With vdW-DF2, we obtain for CoCu₂Al₂ (space group I4mm) a magnetic moment of 0.1 Bohr magnetons per atom. With optB88-vdW, we obtain for Mg2CrFeAl2O8 (space group Imm2) (remark: not the ground state) a magnetic moment of 0.5 Bohr magnetons per atom. With GGA-PBEsol, we obtain for the (100) DyNiSb₂ surface (space group P4/nmm) (4.3 Å thick layer) a magnetic moment of 1.2 Bohr magnetons per atom. With HSE12, we obtain for the (110) ordered Fe₂Ga₀.₅Al₂.₅ surface (space group P4/mmm) (8.2 Å thick layer) a magnetic moment of 1.0 Bohr magnetons per atom.